Calculated properties

We ran SG4 on BeZn3S4 [I-42m] and found that its bulk modulus is 83 GPa.

When BiCuSeO [P4/nmm] (at 12 GPa) is calculated with PBEsol, the volume is 15.2 Å³/atom.

When Pd5Pb7 [I4mm] (on the lattice of Pd5Sn7) is calculated with r2SCAN, the mean distance to the nearest neighbour is 2.706 Å and the mean distance from the Pb site to its first shell of neighbours is 2.928 Å.

We ran SevenNet-0 (machine-learned potential) on CaRhO6Cl [P312] and found that its volume is 12.7 Å³/atom.

We ran r2SCAN on ordered In0.5Al0.5P0.75Sb0.25 [Pmm2] (on the lattice of In2Al2P3As) and found that its calculated band gap is 0.77 eV.

When Mg2Cd4S3Se3 [P3m1] (+1% biaxial strain in the (0001) plane) is calculated with PBEsol (remark: doubtful), the mean electronic relative permittivity is 5.992 and the long-wavelength refractive index (mean over directions) is 2.448.

When ordered Sc0.25In0.25Al0.5N [P2/m] (+1% biaxial strain in the (001) plane) is calculated with MACE-MPA-0 (machine-learned potential), the energy relative to the unstrained cell is 3.150 meV/atom and the mean in-plane stress, positive in tension is 4.784 GPa.

We ran PBEsol on Pt3RhCu2Al6 [I4mm] and found that its lowest optical phonon at the zone centre (negative if imaginary) is 47.41 cm⁻¹.

When MgMn3SeTe3 [C2] is calculated with optPBE-vdW, the formation energy is -0.39 eV/atom.

When Ni3Ga [I4/mmm] is calculated with PBEsol, the density of states within about 0.2 eV of the Fermi level is 1.304 states/eV per atom, the mean Fermi velocity is 1.852 10⁵ m/s, the Drude plasma energy (mean over directions) is 4.424 eV, the Drude plasma energy (in the basal plane) is 3.905 eV, the Drude plasma energy (along c) is 5.312 eV and the resistivity times mean free path, ρλ (mean over directions) is 8.250 10⁻¹⁶ Ω m².

When ordered AlP0.5As0.5 [R3m] (+0.75% biaxial strain in the (0001) plane) is calculated with r2SCAN, the energy relative to the unstrained cell is 1.402 meV/atom and the mean in-plane stress, positive in tension is 1.377 GPa.

When Sc2RuNi [P4/mmm] is calculated with r2SCAN (remark: doubtful), the mean Fermi velocity is 4.066 10⁵ m/s.